[HSE06 hybrid DFT] Ca2GeP2 (space group No. 36), neutral missing Ge atom (VGe), 30-atom supercell, referenced to the pure elements (remark: doubtful: it includes the strain energy of another functional's geometry): formation energy = 1.50 eV
[r2SCAN meta-GGA] KNaZnSe2, (001) film, about 8 Å thick (on the ordered crystal's own axes), with Te for the outermost Se: ionization energy = 4.94 eV
[HSEsol] HgPb2Br4 (space group No. 12), (110) slab, 12.7 Å thick film: ionization energy = 6.33 eV
[HSE06 hybrid DFT] Y2GaSi2 (space group P4/mbm), neutral Ga vacancy, 30-atom cell, from the pure elements (remark: doubtful: it includes the strain energy of another functional's geometry): formation energy = 1.09 eV
[DFT (PBEsol)] Ge8SiC (space group No. 44), Sb dopant on a Si site (SbSi), on 1 of 5 sublattice sites: density of states within about 0.4 eV of the Fermi level = 0.130 states/eV per atom
[r2SCAN meta-GGA] SrCo4Ge6 (space group No. 121), (001) slab, 12.8 Å thick film: work function = 4.09 eV
[TPSS] Yb4H4Br3Cl (space group No. 107) (remark: doubtful: it includes the strain energy of another functional's geometry): formation energy = -1.57 eV/atom
[r²SCAN+rVV10] Fe15Ni (space group No. 221), neutral missing Fe atom (VFe) (site 4 of 4), cell size N_atoms = 32: density of states within about 0.4 eV of the Fermi level = 0.622 states/eV per atom, spin polarisation near the Fermi level = -55.74 %, largest spin moment on one atom = 2.943 μB
[DD-r²SCANH] CaSn2O5 (space group Cmcm), neutral O vacancy (4-fold site), 48-atom cell (remark: doubtful): calculated widest gap near the Fermi level = 2.353 eV
[r²SCAN+SOC] Ca3Pd2Au (space group No. 65), (010) slab, 7.4 Å thick film: work function = 3.02 eV
[r2SCAN meta-GGA] Y2Pd6In (space group No. 164): formation energy = -0.77 eV/atom
[HISS] HfCo4Ge6 (space group No. 121): calculated band gap = 0.00 eV